With HSE06 on r²SCAN geometries, we obtain for an O atom (bonded to 1 Ga and 2 Zn at 1.81 to 1.99 Å) in a-InGaZnO4 obtained at a quenching rate of 270 K ps⁻¹ (quenched sample no. 1, free of defects) (remark: such values missed their lab check; a learned potential made the glass) a quadrupole coupling C_Q of ¹⁷O of 5.14 MHz.